Simulation summary

LAK on r2SCAN geometries run on amorphous InGaZnO4 of low density (5.53 g/cm³), In atom (neighbours O at 2.06, 2.08, 2.12, 2.21, 2.34 and 2.44 Å; nearest metal Ga at 3.06 Å; 2.89 Å from the defect) at interstitial H (charge 0; as H on metal; nearest metals Zn at 1.8 Å, In at 2.4 Å, Zn at 2.5 Å, In at 2.9 Å and Ga at 3.2 Å) (remark: a learned potential made the glass; the isotropic part lacks core polarization; this form is never the stable one in HSE06) finished: isotropic ¹¹⁵In hyperfine coupling = -21.9 MHz, principal ¹¹⁵In hyperfine value (smallest in size) = -21.0 MHz, principal ¹¹⁵In hyperfine value (middle in size) = -21.3 MHz, principal ¹¹⁵In hyperfine value (largest in size) = -23.3 MHz
LAK on r2SCAN geometries run on amorphous oxide with a metal composition of In:Ga:Zn = 1:1:4, In atom (neighbours O at 2.09, 2.13, 2.13, 2.14 and 2.18 Å; nearest metal Zn at 3.02 Å; 2.79 Å from the defect) at interstitial H (charge 0; as H on metal; nearest metals Zn at 1.7 Å, In at 2.0 Å, Zn at 2.7 Å, In at 2.8 Å and Zn at 3.2 Å) (remark: a learned potential made the glass; the structure isn't a minimum in HSE06; the isotropic part lacks core polarization; this form is never the stable one in HSE06) finished: isotropic ¹¹⁵In hyperfine coupling = -51.6 MHz, principal ¹¹⁵In hyperfine value (smallest in size) = -50.1 MHz, principal ¹¹⁵In hyperfine value (middle in size) = -51.9 MHz, principal ¹¹⁵In hyperfine value (largest in size) = -52.8 MHz
r²SCAN run on amorphous In-Ga-Zn oxide (In:Ga:Zn = 5:1:3), In atom (neighbours O at 2.15, 2.15, 2.23, 2.24 and 2.32 Å; nearest metal Ga at 2.98 Å; 2.12 Å from the defect) with the most spin in its sphere at an O vacancy (charge +1; the missing O was bonded to 2 In and 2 Zn; nearest metals Zn at 1.7 Å, In at 2.1 Å, In at 2.2 Å, Zn at 2.9 Å and Zn at 3.4 Å) (remark: not checked against measurements; a learned potential made the glass; the structure isn't a minimum in HSE06; it may ionize in a larger cell; this method's Ga and In couplings were 30 to 70% too small in two measured radicals; the isotropic part lacks core polarization; this form is never the stable one in HSE06) finished: isotropic ¹¹⁵In hyperfine coupling = 1452 MHz, principal ¹¹⁵In hyperfine value (smallest in size) = 1406 MHz, principal ¹¹⁵In hyperfine value (middle in size) = 1412 MHz, principal ¹¹⁵In hyperfine value (largest in size) = 1538 MHz
HSE06 on r2SCAN geometries run on In-Zn-O in the amorphous phase (In:Zn at. ratio 1:2), In atom (neighbours O at 2.05, 2.12, 2.14, 2.27 and 2.49 Å; nearest metal In at 3.16 Å; 4.11 Å from the defect) at interstitial H (charge 0; as H on metal; nearest metals Zn at 1.7 Å, Zn at 1.8 Å, In at 2.3 Å, In at 2.7 Å and Zn at 3.5 Å) (remark: a learned potential made the glass; this method's Ga and In couplings were 30 to 70% too small in two measured radicals; the isotropic part lacks core polarization; this form is never the stable one in HSE06) finished: isotropic ¹¹⁵In hyperfine coupling = 29.8 MHz, principal ¹¹⁵In hyperfine value (smallest in size) = 27.4 MHz, principal ¹¹⁵In hyperfine value (middle in size) = 27.6 MHz, principal ¹¹⁵In hyperfine value (largest in size) = 34.3 MHz
LAK on r2SCAN geometries run on amorphous oxide with a metal composition of In:Ga:Zn = 2:3:1, In atom (neighbours O at 2.08, 2.09, 2.12, 2.14 and 2.24 Å; nearest metal Zn at 3.12 Å; 4.13 Å from the defect) at an O vacancy (charge +1; the missing O was bonded to 1 In and 2 Ga; nearest metals Ga at 1.8 Å, In at 1.9 Å, Ga at 2.8 Å, Ga at 3.2 Å and Ga at 3.6 Å) (remark: not checked against measurements; a learned potential made the glass; the isotropic part lacks core polarization; this form is never the stable one in HSE06) finished: isotropic ¹¹⁵In hyperfine coupling = -34.1 MHz, principal ¹¹⁵In hyperfine value (smallest in size) = -33.7 MHz, principal ¹¹⁵In hyperfine value (middle in size) = -34.1 MHz, principal ¹¹⁵In hyperfine value (largest in size) = -34.5 MHz
HSE06 on r2SCAN geometries run on amorphous oxide with a metal composition of In:Ga:Zn = 1:3:2, In atom (neighbours O at 2.06, 2.08, 2.12, 2.14 and 2.32 Å; nearest metal In at 3.24 Å; 4.77 Å from the defect) at an O vacancy (charge +1; the missing O was bonded to 2 Ga and 1 Zn; nearest metals Ga at 1.7 Å, Ga at 1.7 Å, Zn at 2.6 Å, Ga at 3.3 Å and Zn at 3.5 Å) (remark: not checked against measurements; a learned potential made the glass; this method's Ga and In couplings were 30 to 70% too small in two measured radicals; the isotropic part lacks core polarization; this form is never the stable one in HSE06) finished: isotropic ¹¹⁵In hyperfine coupling = 67.0 MHz, principal ¹¹⁵In hyperfine value (smallest in size) = 63.9 MHz, principal ¹¹⁵In hyperfine value (middle in size) = 64.1 MHz, principal ¹¹⁵In hyperfine value (largest in size) = 73.0 MHz
LAK on r2SCAN geometries run on amorphous In-Ga-Zn oxide (In:Ga:Zn = 1:1:2), In atom (neighbours O at 2.04, 2.13, 2.15, 2.19 and 2.23 Å; H at 2.19 Å; nearest metal In at 3.06 Å; 2.19 Å from the defect) at interstitial H (charge 0; as H on metal; nearest metals Zn at 1.7 Å, In at 2.2 Å, Zn at 2.4 Å, Zn at 2.6 Å and Zn at 3.2 Å) (remark: a learned potential made the glass; the structure isn't a minimum in HSE06; the isotropic part lacks core polarization; this form is never the stable one in HSE06) finished: isotropic ¹¹⁵In hyperfine coupling = -144 MHz, principal ¹¹⁵In hyperfine value (smallest in size) = -130 MHz, principal ¹¹⁵In hyperfine value (middle in size) = -151 MHz, principal ¹¹⁵In hyperfine value (largest in size) = -153 MHz
HSE06 on r2SCAN geometries run on amorphous oxide with a metal composition of In:Ga:Zn = 3:1:1, In atom (neighbours O at 2.04, 2.06, 2.12 and 2.21 Å; H at 1.89 Å; nearest metal Zn at 3.01 Å; 1.89 Å from the defect) at interstitial H (charge 0; as H on metal; nearest metals Zn at 1.7 Å, In at 1.9 Å, In at 3.4 Å, In at 3.5 Å and Zn at 3.6 Å) (remark: a learned potential made the glass; the structure isn't a minimum in HSE06; this method's Ga and In couplings were 30 to 70% too small in two measured radicals; the isotropic part lacks core polarization; this form is never the stable one in HSE06) finished: isotropic ¹¹⁵In hyperfine coupling = -123 MHz, principal ¹¹⁵In hyperfine value (smallest in size) = -71.0 MHz, principal ¹¹⁵In hyperfine value (middle in size) = -144 MHz, principal ¹¹⁵In hyperfine value (largest in size) = -155 MHz
r²SCAN run on In-Zn-O in the amorphous phase (In:Zn at. ratio 1:1), In atom (neighbours O at 2.11, 2.16, 2.19, 2.20, 2.26 and 2.37 Å; nearest metal Zn at 2.92 Å; 5.16 Å from the defect) at an O vacancy (charge +1; the missing O was bonded to 2 In and 2 Zn; nearest metals Zn at 1.9 Å, In at 2.0 Å, In at 2.1 Å, Zn at 2.3 Å and Zn at 3.1 Å) (remark: not checked against measurements; a learned potential made the glass; it may ionize in a larger cell; this method's Ga and In couplings were 30 to 70% too small in two measured radicals; the isotropic part lacks core polarization; this form is never the stable one in HSE06) finished: isotropic ¹¹⁵In hyperfine coupling = 98.0 MHz, principal ¹¹⁵In hyperfine value (smallest in size) = 96.0 MHz, principal ¹¹⁵In hyperfine value (middle in size) = 96.0 MHz, principal ¹¹⁵In hyperfine value (largest in size) = 100 MHz
LAK on r2SCAN geometries run on In-Ga-O in the amorphous phase (In:Ga at. ratio 1:1), In atom (neighbours O at 2.08, 2.08, 2.10, 2.10 and 2.19 Å; nearest metal Ga at 2.93 Å; 4.74 Å from the defect) at an O vacancy (charge +1; the missing O was bonded to 1 In and 2 Ga; nearest metals Ga at 1.7 Å, In at 1.9 Å, Ga at 2.6 Å, Ga at 3.3 Å and In at 3.4 Å) (remark: not checked against measurements; a learned potential made the glass; the isotropic part lacks core polarization; this form is never the stable one in HSE06) finished: isotropic ¹¹⁵In hyperfine coupling = 41.1 MHz, principal ¹¹⁵In hyperfine value (smallest in size) = 38.1 MHz, principal ¹¹⁵In hyperfine value (middle in size) = 38.5 MHz, principal ¹¹⁵In hyperfine value (largest in size) = 46.6 MHz
r²SCAN run on amorphous oxide with a metal composition of In:Ga:Zn = 3:1:2, In atom (neighbours O at 2.11, 2.12, 2.13, 2.19, 2.24 and 2.31 Å; nearest metal Ga at 3.01 Å; 2.66 Å from the defect) at interstitial H (charge 0; as H on metal; nearest metals Zn at 1.7 Å, In at 2.6 Å, In at 2.7 Å, Zn at 3.0 Å and Ga at 3.0 Å) (remark: a learned potential made the glass; the structure isn't a minimum in HSE06; this method's Ga and In couplings were 30 to 70% too small in two measured radicals; the isotropic part lacks core polarization; this form is never the stable one in HSE06) finished: isotropic ¹¹⁵In hyperfine coupling = -50.2 MHz, principal ¹¹⁵In hyperfine value (smallest in size) = -47.9 MHz, principal ¹¹⁵In hyperfine value (middle in size) = -49.2 MHz, principal ¹¹⁵In hyperfine value (largest in size) = -53.6 MHz
r²SCAN run on amorphous In-Ga-Zn oxide (In:Ga:Zn = 2:1:2), In atom (neighbours O at 2.11, 2.19, 2.20, 2.20, 2.21 and 2.62 Å; nearest metal Zn at 3.09 Å; 4.89 Å from the defect) at an O vacancy (charge +1; the missing O was bonded to 2 In and 2 Zn; nearest metals In at 2.3 Å, In at 2.3 Å, Zn at 2.7 Å, Zn at 3.1 Å and In at 3.7 Å) (remark: not checked against measurements; a learned potential made the glass; it may ionize in a larger cell; this method's Ga and In couplings were 30 to 70% too small in two measured radicals; the isotropic part lacks core polarization; this form is never the stable one in HSE06) finished: isotropic ¹¹⁵In hyperfine coupling = 274 MHz, principal ¹¹⁵In hyperfine value (smallest in size) = 272 MHz, principal ¹¹⁵In hyperfine value (middle in size) = 272 MHz, principal ¹¹⁵In hyperfine value (largest in size) = 279 MHz
HSE06 on r2SCAN geometries run on amorphous oxide with a metal composition of In:Ga:Zn = 4:1:1, In atom (neighbours O at 2.11, 2.11, 2.12, 2.14 and 2.22 Å; nearest metal In at 3.25 Å; 2.69 Å from the defect) at interstitial H (charge 0; as H on metal; nearest metals Zn at 1.7 Å, In at 2.5 Å, In at 2.7 Å, Zn at 2.9 Å and In at 3.1 Å) (remark: a learned potential made the glass; the structure isn't a minimum in HSE06; this method's Ga and In couplings were 30 to 70% too small in two measured radicals; the isotropic part lacks core polarization; this form is never the stable one in HSE06) finished: isotropic ¹¹⁵In hyperfine coupling = -74.7 MHz, principal ¹¹⁵In hyperfine value (smallest in size) = -72.6 MHz, principal ¹¹⁵In hyperfine value (middle in size) = -74.1 MHz, principal ¹¹⁵In hyperfine value (largest in size) = -77.5 MHz
r²SCAN run on amorphous oxide with a metal composition of In:Ga:Zn = 2:1:1, In atom (neighbours O at 2.08, 2.11, 2.20, 2.20 and 2.32 Å; nearest metal Zn at 3.14 Å; 2.27 Å from the defect) at an O vacancy (charge +1; the missing O was bonded to 2 In and 2 Zn; nearest metals Zn at 2.2 Å, In at 2.2 Å, In at 2.3 Å, Zn at 2.5 Å and Zn at 3.5 Å) (remark: not checked against measurements; a learned potential made the glass; it may ionize in a larger cell; this method's Ga and In couplings were 30 to 70% too small in two measured radicals; the isotropic part lacks core polarization; this form is never the stable one in HSE06) finished: isotropic ¹¹⁵In hyperfine coupling = 883 MHz, principal ¹¹⁵In hyperfine value (smallest in size) = 856 MHz, principal ¹¹⁵In hyperfine value (middle in size) = 859 MHz, principal ¹¹⁵In hyperfine value (largest in size) = 934 MHz
r²SCAN run on amorphous In-Ga-Zn oxide (In:Ga:Zn = 4:2:3), In atom (neighbours O at 2.14, 2.16, 2.17, 2.21, 2.24 and 2.33 Å; nearest metal Zn at 3.15 Å; 2.84 Å from the defect) at interstitial H (charge 0; as H on metal; nearest metals Zn at 1.8 Å, Ga at 2.6 Å, Zn at 2.8 Å, In at 2.8 Å and In at 3.1 Å) (remark: a learned potential made the glass; the structure isn't a minimum in HSE06; this method's Ga and In couplings were 30 to 70% too small in two measured radicals; the isotropic part lacks core polarization; this form is never the stable one in HSE06) finished: isotropic ¹¹⁵In hyperfine coupling = -43.7 MHz, principal ¹¹⁵In hyperfine value (smallest in size) = -42.8 MHz, principal ¹¹⁵In hyperfine value (middle in size) = -43.7 MHz, principal ¹¹⁵In hyperfine value (largest in size) = -44.6 MHz
HSE06 on r2SCAN geometries run on In-Zn-O in the amorphous phase (In:Zn at. ratio 1:3), In atom (neighbours O at 2.09, 2.12, 2.14, 2.19 and 2.23 Å; nearest metal Zn at 2.98 Å; 2.37 Å from the defect) at an O vacancy holding one H (charge 0; as H on metal; the missing O was bonded to 2 In and 2 Zn; nearest metals Zn at 2.0 Å, In at 2.1 Å, In at 2.4 Å, Zn at 3.0 Å and Zn at 3.1 Å) (remark: not checked against measurements; a learned potential made the glass; this method's Ga and In couplings were 30 to 70% too small in two measured radicals; the isotropic part lacks core polarization; this form is never the stable one in HSE06) finished: isotropic ¹¹⁵In hyperfine coupling = -20.2 MHz, principal ¹¹⁵In hyperfine value (smallest in size) = -19.6 MHz, principal ¹¹⁵In hyperfine value (middle in size) = -20.1 MHz, principal ¹¹⁵In hyperfine value (largest in size) = -21.0 MHz